Formula	Case	Method	Remark	Result
intact Si–O bond near the amorphous SiO$_{2}$/amorphous InGaZnO$_{4}$ interface	0.1 Å into the amorphous InGaZnO4 from interface 2, total charge 0, reaction: Si-O + H2 → Si-H + H-O	DFT-HSE06	one path at one site in one model; an end point may not be fully relaxed; more than one step, with one saddle converged; the path dips below its start; not checked against measurements	forward reaction barrier 1.86 eV
threefold-coordinated C atom on a top-layer Si site (three C neighbors, one dangling bond) near the polar 4H-SiC/SiO$_{2}$ interface in model 4	0.9 Å into the 4H-SiC from interface 1, the Si face, (0001), of 4H-SiC against SiO2, total charge 0, reaction: C• + HCl → C-Cl + H	DFT-r2SCAN	one path at one site in one model; not checked against measurements	forward reaction barrier 1.37 eV; reverse energy barrier 0.07 eV; reaction energy ΔE$_{r}$ (E$_{FS}$ − E$_{IS}$) 1.30 eV
a Si dangling bond (backed by three Si) near the interface of SiO2 on Si(001)	0.7 Å into the Si from interface 2, total charge 0, reaction: Si• + H2 → Si-H + H	RPBE	one path at one site in one model; the released atom ends up bonded, not free; an end point may not be fully relaxed; more than one step, with one saddle converged; the same calculation in HSE06 missed its lab check	forward reaction barrier 1.34 eV; reverse energy barrier 1.11 eV
O vacancy in the interfacial region between Al$_{2}$O$_{3}$ and the Ga-terminated GaAs(001) substrate	0.1 Å into the amorphous Al2O3 from interface 1, the upper cation-terminated (001) face of GaAs against Al2O3, total charge 0, reaction: the O vacancy + H2 → 2 H on its cations	HISS	one path at one site in one model; not checked against measurements	forward reaction barrier 0.22 eV; reverse energy barrier 1.58 eV; reaction energy ΔE$_{r}$ (E$_{FS}$ − E$_{IS}$) -1.35 eV
Si4O5N2 on Si(001)	Si dangling bond (backed by three Si, a model of the Pb1 centre) near the interface, 1.0 Å into the Si from interface 2, total charge 0, reaction: Si• + H2 → Si-H + H	DFT-r2SCAN	one path at one site in one model; the released atom ends up bonded, not free; the same calculation in HSE06 missed its lab check	forward reaction barrier 0.94 eV; reverse energy barrier 0.50 eV; reaction energy ΔE$_{r}$ (E$_{FS}$ − E$_{IS}$) 0.44 eV
host-network oxygen near the interface of a-InGaZn$_{4}$O$_{7}$ covered by a-Al$_{2}$O$_{3}$	2.6 Å into the amorphous InGaZn4O7 from interface 2, total charge +1, reaction: O-H → H on another O, sought towards the channel's middle	HISS	one path at one site in one model; not checked against measurements	forward reaction barrier 0.90 eV; reverse energy barrier 0.97 eV; reaction energy ΔE$_{r}$ (E$_{FS}$ − E$_{IS}$) -0.07 eV
Si dangling-bond defect of the N_2O≡Si type near the interface of Si$_{2}$N$_{2}$O on Si(001)	3.5 Å into the amorphous Si2N2O from interface 1, total charge 0, reaction: Si• + H2O → Si-OH + H	RPBE	one path at one site in one model; the released atom ends up bonded, not free; not checked against measurements	forward reaction barrier 1.11 eV; reverse energy barrier 1.16 eV; reaction energy ΔE$_{r}$ (E$_{FS}$ − E$_{IS}$) -0.05 eV
intact Ga–O bond near the amorphous HfO$_{2}$/amorphous InGa$_{3}$Zn$_{2}$O$_{8}$ interface	1.6 Å into the amorphous InGa3Zn2O8 from interface 2, total charge 0, reaction: among the atoms of Ga-O + H2, a step that breaks Ga-O, In-O, In-O, Hf-O, Hf-H and H-H and forms In-H, O-Hf and O-H	DFT-HSE06	one path at one site in one model; a more direct path may be much lower; the reactants have a lower arrangement; not checked against measurements	forward reaction barrier 1.07 eV
Si dangling-bond defect backed by Ge, O and Si, one each, near the interface of HfO$_{2}$/SiO$_{2}$ on Si$_{0.75}$Ge$_{0.25}$(001) strained to Si	0.6 Å into the Si0.75Ge0.25 from interface 1, the upper (001) face of Si0.75Ge0.25 against SiO2, total charge 0, reaction: Si-H + HCl → Si-Cl + H2	RPBE	one path at one site in one model; an end point may not be fully relaxed; not checked against measurements	forward reaction barrier 2.82 eV; reverse energy barrier 2.11 eV; reaction energy ΔE$_{r}$ (E$_{FS}$ − E$_{IS}$) 0.71 eV
N dangling bond bonded to three Ga, close to the interface of Si$_{3}$N$_{4}$ on polar GaN faces	0.9 Å into the GaN from interface 2, the N face, (000-1), of GaN against Si3N4, total charge 0, reaction: N-H + H′2 → N-H′ + HH′	DFT-r2SCAN	one path at one site in one model; not checked against measurements	forward reaction barrier 2.13 eV; reverse energy barrier 1.42 eV; reaction energy ΔE$_{r}$ (E$_{FS}$ − E$_{IS}$) 0.71 eV
oxygen vacancy (V_O) close to the interface between amorphous Al$_{2}$O$_{3}$ and amorphous InGaZnO$_{4}$	0.7 Å into the amorphous InGaZnO4 from interface 2, total charge +1, reaction: H in the O vacancy → the vacancy + H on a nearby anion	DFT-HSE06	one path at one site in one model; may include a change elsewhere in the stack; not checked against measurements	forward reaction barrier 1.83 eV; reverse energy barrier 0.95 eV; reaction energy ΔE$_{r}$ (E$_{FS}$ − E$_{IS}$) 0.88 eV
dangling bond of O3≡Si• type near the SiO$_{2}$/Si$_{0.75}$Ge$_{0.25}$(001) interface (Si$_{0.75}$Ge$_{0.25}$ strained to Si)	3.6 Å into the amorphous SiO2 from interface 2, total charge 0, reaction: Si-H + HF → Si-F + H2	HISS	one path at one site in one model; not checked against measurements	forward reaction barrier 1.88 eV
As• defect bonded to one each of Al, Ga and In near the Al$_{2}$O$_{3}$/In$_{0.5}$Ga$_{0.5}$As(001) (As-terminated) interface	1.1 Å into the In0.5Ga0.5As from interface 1, the upper As-terminated (001) face of In0.5Ga0.5As against Al2O3, total charge 0, reaction: As-H → bare As + H in a nearby bond	HISS	one path at one site in one model; the bonds that change differ from those named; not checked against measurements	forward reaction barrier 1.50 eV; reverse energy barrier 0.61 eV; reaction energy ΔE$_{r}$ (E$_{FS}$ − E$_{IS}$) 0.89 eV
an N dangling bond (backed by two Si and one Ga) near the interface of Si3N4 on the polar faces of Al0.25Ga0.75N	1.1 Å into the amorphous Si3N4 from interface 1, the metal face, (0001), of Al0.25Ga0.75N against Si3N4, total charge 0, reaction: N-H + H′2 → N-H′ + HH′	r2SCAN+rVV10	one path at one site in one model; an end point may not be fully relaxed; more than one step, with one saddle converged; the path dips below its start; not checked against measurements	forward reaction barrier 1.61 eV
O vacancy near the interface of an amorphous SiO$_{2}$ layer on a MoS$_{2}$ monolayer	2.5 Å into the amorphous SiO2 from interface 1, total charge 0, reaction: Si-Si + H2 → Si-H + H-Si	r2SCAN+rVV10	one path at one site in one model; not checked against measurements	forward reaction barrier 1.88 eV; reverse energy barrier 3.45 eV; reaction energy ΔE$_{r}$ (E$_{FS}$ − E$_{IS}$) -1.57 eV
a regular O atom near the interface of amorphous Al2O3 on amorphous InGa3Zn2O8	1.1 Å into the amorphous InGa3Zn2O8 from interface 1, total charge +1, reaction: O-H → H on another O, sought towards the channel's middle	DFT-HSE06	one path at one site in one model; not checked against measurements	forward reaction barrier 0.05 eV; reverse energy barrier 0.05 eV; reaction energy ΔE$_{r}$ (E$_{FS}$ − E$_{IS}$) 0.00 eV
dangling bond of O3≡Si• type near the SiO$_{2}$/Si$_{0.5}$Ge$_{0.5}$(001) interface (Si$_{0.5}$Ge$_{0.5}$ strained to Si)	3.6 Å into the amorphous SiO2 from interface 2, total charge 0, reaction: Si• + H2 → Si-H + H	DFT-r2SCAN	one path at one site in one model; the same calculation in HSE06 missed its lab check	forward reaction barrier 0.46 eV; reverse energy barrier 0.07 eV; reaction energy ΔE$_{r}$ (E$_{FS}$ − E$_{IS}$) 0.39 eV
regular Si-O bond near the interface of Al2O3 on Si(001)	0.0 Å into the Si from interface 1, the upper (001) face of Si against Al2O3, total charge 0, reaction: Si-O + H2O → Si-OH + H-O	r2SCAN+rVV10	one path at one site in one model; the bonds that change differ from those named; not checked against measurements	forward reaction barrier 2.13 eV; reverse energy barrier 0.86 eV; reaction energy ΔE$_{r}$ (E$_{FS}$ − E$_{IS}$) 1.27 eV
regular Hf-O bond near the interface of HfO2/nitrided SiO2 on Si(001)	1.1 Å into the amorphous SiO2 from interface 2, the first interface of SiO2 with HfO2, total charge 0, reaction: Hf-O + H2 → Hf-H + H-O	DFT-r2SCAN	one path at one site in one model; the bonds that change differ from those named; an end point may not be fully relaxed; not checked against measurements	forward reaction barrier 2.50 eV; reverse energy barrier 0.77 eV; reaction energy ΔE$_{r}$ (E$_{FS}$ − E$_{IS}$) 1.73 eV
host-network oxygen near the interface of a-In$_{3}$GaZn$_{2}$O$_{8}$ covered by a-Al$_{2}$O$_{3}$	6.7 Å into the amorphous In3GaZn2O8 from interface 2, total charge +1, reaction: O-H → H on another O, sought towards the channel's middle	DFT-HSE06	one path at one site in one model; not checked against measurements	forward reaction barrier 0.18 eV; reverse energy barrier 0.23 eV; reaction energy ΔE$_{r}$ (E$_{FS}$ − E$_{IS}$) -0.05 eV
oxygen vacancy (V_O) close to the interface between amorphous HfO$_{2}$ and amorphous Al$_{2}$O$_{3}$	0.1 Å into the amorphous Al2O3 from interface 1, total charge 0, reaction: the O vacancy + H2 → 2 H on its cations	RPBE	one path at one site in one model; more than one step, with one saddle converged; a lower spin state wasn't relaxed; not checked against measurements	forward reaction barrier 0.87 eV; reverse energy barrier 1.73 eV
host-network oxygen near the interface of a-InGaZnO$_{4}$ covered by a-HfO$_{2}$	0.9 Å into the amorphous InGaZnO4 from interface 2, total charge +1, reaction: O-H → H on another O, sought towards the channel's middle	DFT-HSE06	one path at one site in one model; not checked against measurements	forward reaction barrier 0.99 eV; reverse energy barrier 0.81 eV; reaction energy ΔE$_{r}$ (E$_{FS}$ − E$_{IS}$) 0.17 eV
oxygen vacancy (V_O) close to the interface between amorphous HfO$_{2}$ and amorphous In$_{2}$O$_{3}$	6.5 Å into the amorphous In2O3 from interface 2, total charge +1, reaction: H in the O vacancy → the vacancy + H on a nearby anion	HISS	one path at one site in one model; not checked against measurements	forward reaction barrier 1.81 eV; reverse energy barrier 2.38 eV; reaction energy ΔE$_{r}$ (E$_{FS}$ − E$_{IS}$) -0.57 eV
a regular O atom near the interface of amorphous Al2O3 on β-Ga2O3(-201)	1.9 Å into the amorphous Al2O3 from interface 2, total charge +1, reaction: O-H → H on another O, sought towards the channel's middle	DFT-r2SCAN	one path at one site in one model; not checked against measurements	forward reaction barrier 0.13 eV; reverse energy barrier 0.08 eV; reaction energy ΔE$_{r}$ (E$_{FS}$ − E$_{IS}$) 0.05 eV